Calculated properties

According to r²SCAN, PbPd2O4 in I4_1/a, No. 88 has a crystallographic density Dx of 9.40 g cm⁻³, a decomposition energy (negative if stable) of 1 meV per atom, a cohesion energy of 4.00 eV atom⁻¹ and a total density of states (TDOS) at EF of 0.45 per eV per atom.

According to r²SCAN, TiPd2 in I4/mmm, No. 139 has a crystallographic density Dx of 9.47 g cm⁻³, a decomposition energy (negative if stable) of -6 meV per atom, a cohesion energy of 4.93 eV atom⁻¹ and a total density of states (TDOS) at EF of 0.65 per eV per atom.